First-principles data

DFT (PBE) predicts that LiBa(BF4)F2 (P2_1) has a D_calc of 3.65 g/cm^3, a signed distance to the hull of all other phases (positive above) of 53 meV atom⁻¹ and a cohesive energy of the solid of 5.09 eV atom⁻¹.